Simulation summary

Task: estimate the r2SCAN on HSE06 geometries result for Ga on Al's site next to a vacancy of Al in wurtzite AlN (P63mc) (charge -2, spin 1/2, about Cs symmetry, nucleus: N with 4 Al at 1.89 to 1.90 Å, 2.89 Å from the atom with the most spin, mean of 2 alike) (remark: in a test radical the isotropic part was over 25% off the all-electron value).
Answer: a_iso(¹⁴N) 4.49 MHz and dipolar hyperfine coupling T of ¹⁴N (A∥ = A_iso + 2T) 2.20 MHz